Calculated properties

Calculations on ordered Cd0.6Hg0.4Se (R3m) with DFT-LDA yield an average volume per atom of 28 Å^3/atom.
With DFT (PBEsol), we obtain for MgHgZn3Se5 (R3m) an average volume per atom of 24 Å^3/atom.